BiSbTe$_{3}$ in P3m1, under 0.5 GPa; PBEsol+D3 (remark: doubtful: the gap is so narrow that the bands may be crossed or inverted); theoretical band gap 0.03 eV
ScSbSe$_{2}$Te, sheet; HSE06; theoretical smallest direct gap 1.124 eV
Nb$_{2}$TaTiN$_{4}$ in P3m1; PET-MAD-S 1.6 (machine-learned potential); lowest optical phonon at the zone centre (negative if imaginary) 111.4 cm⁻¹
SnAlSr in P6$_{3}$/mmc; r2SCAN; density 4.484 g/cm³; mean distance to the nearest neighbour 2.949 Å; lattice constant a 4.612 Å; lattice constant c 18.76 Å; mean distance from the Al site to its 7 nearest neighbours 3.051 Å